Calculated properties

Q: What does r2SCAN+rVV10 give for the reaction SiCl4(g) + H* → SiCl3* + HCl(g) (exchange with a surface group; the two bonds swap partners) at a surface Sn atom next to Ge on H-passivated Ge(001)-(2×1) (2.56 nm² simulation cell)?
A: The Si–Sn distance for the bond formed in the reaction, in the product is 2.57 Å.